{"formula": "an extra H atom in amorphous Ni50Zr50", "case": "in one cell, at the highest saddle of the easiest endless path, with nearby atoms Ni 1.57, Zr 2.03, Zr 2.10 Å away, without zero-point energy", "xc": "PBEsol on rescaled r2SCAN geometries", "remark": "the same calculation in r2SCAN missed its lab check on diffusion barriers; for H in metallic glasses such barriers are mostly above the measured ones; a learned potential made the glass", "activation energy of permeation (per atom, from H2 gas) [eV]": -0.24, "activation energy of diffusion [eV]": 0.68}
{"formula": "amorphous HfO2 with 6.7 OH per nm²", "case": "reaction O-H* + Ru(C6H6)(chd) → O-Ru(chd)(C6H6·H)* (Ru(C6H6)(chd) = (benzene)(1,3-cyclohexadiene)ruthenium), 1.19 nm² cell, gas at 10 Pa", "xc": "transition-state theory on optB88-vdW//r2SCAN+rVV10", "remark": "r2SCAN+rVV10 missed its lab check on sticking probabilities; a lower path may exist; one patch of a glass that a learned potential made; the product can fall back, so it assumes a further step that takes 1 s; with estimated vibrations", "log10 of the net rate per site in s⁻¹, ignoring competing reactions (150 °C)": -12.7, "log10 of the net rate per site in s⁻¹, ignoring competing reactions (250 °C)": -12.2, "log10 of the net rate per site in s⁻¹, ignoring competing reactions (350 °C)": -12.7, "log10 of the net rate per site in s⁻¹, ignoring competing reactions (450 °C)": -13.0}
{"formula": "Chevrel-phase Mo3Te4", "case": "cell and coordinates from the r²SCAN meta-GGA", "xc": "r²SCAN", "mean Fermi velocity [×10⁵ m/s]": 2.18}
{"formula": "clean (0001) face of Al2O3 in the alpha phase", "case": "surface O atom (bonded to 3 Al, and to Ti of the adsorbate; 0.1 Å below the adsorbate-free surface's top heavy atom; one of 3 alike) beside intact adsorbed Ti(OiPr)4, coverage = 0.73/nm2", "xc": "HSE06 ΔSCF on r2SCAN+rVV10 geometries", "remark": "its lab check passed, but had no case like this", "core-level O 1s binding energy (from the vacuum level of the adsorbate-free surface, calibrated to one measured line) [eV]": 535.64, "core-level O 1s binding-energy shift (relative to the substrate's own line) [eV]": 0.40}
{"formula": "(0001) surface of wurtzite CoO bearing 5.7 bridging OH groups per square nanometre, representing cobalt native oxide", "case": "reaction RuCp2 → C10H9Ru* + H* (by C-H scission, and then H2O leaves to the gas, taking the surface's OH with it; RuCp2 = bis(cyclopentadienyl)ruthenium), 1.40 nm² surface unit cell", "xc": "optB88-vdW//r2SCAN+rVV10", "remark": "not checked against measurements; this method nearly closes the oxide's gap", "reaction energy (from the separated reactants to the adsorbed products) [eV]": -0.62, "reaction energy (from the separated reactants to the separated products) [eV]": 0.28, "desorption energy of the gaseous product [eV]": 0.90}
{"formula": "clean TiN (100) facet", "case": "MoO2Cl2 adsorbed on a full inhibitor layer of benzenethiol (bound by PhSH → C6H5S* + ½ H2; 2.8 per nm²), 1.78 nm² surface unit cell", "xc": "optB88-vdW//r2SCAN+rVV10", "remark": "not checked against measurements", "molecular adsorption energy (negative if bound) [eV]": -1.36}
{"formula": "diamond cubic Si", "sg": "Fd-3m", "case": "interstitial Ir, in its lowest form at each charge", "xc": "DD-r2SCAN", "relaxation volume (charge -1, Fermi level at the valence band top) [Å³]": 8.2, "relaxation volume (charge -1, Fermi level at the conduction band bottom) [Å³]": 10.9, "slope of the formation energy with tensile biaxial strain in the (001) plane (charge -1, Fermi level at the valence band top) [meV/%]": -64, "slope of the formation energy with tensile strain under uniaxial stress along [110] (charge -1, Fermi level at the valence band top) [meV/%]": -30}
{"formula": "bare Ru(0001)", "case": "reaction Ru(dmbd)(CO)3 → C9H9O3Ru* + H* (by C-H scission; Ru(dmbd)(CO)3 = tricarbonyl(2,3-dimethylbutadiene)ruthenium), 1.01 nm² cell", "xc": "optB88-vdW//r2SCAN+rVV10", "remark": "not checked against measurements; other bonds change too", "reaction energy (from the separated reactants to the adsorbed products, with the surface annealed) [eV]": -3.78}